MnSr₄Te₅ in R3̄m
functional: r2SCAN
theoretical minimum direct band gap: 0.77 eV

MgKBr₃ in Pm3̄m
functional: HSE06
theoretical minimum direct band gap: 4.55 eV

PbRhNb in F4̄3m
functional: HSE06
theoretical minimum direct band gap: 1.63 eV

MnTl₂F₆ in P4₂/mmc
functional: r2SCAN+U
theoretical minimum direct band gap: 1.43 eV